HfCp(NMe2)3 adsorbed on fluorinated β-Ga2O3(010), with 2.9 terminal F and 8.7 bridging F per nm², coverage 0.73 × 10¹⁴ cm⁻², molecular state by r²SCAN+rVV10 (remark: the surface is metastable, as it has a lower form) => shortest bond from adsorbate Hf to surface F 2.15 Å, shortest bond from adsorbate N to surface Ga 2.02 Å, largest change in Hf-N bond length on adsorption 0.252 Å, largest change in Hf-C bond length on adsorption -0.066 Å, largest change in C-N bond length on adsorption 0.059 Å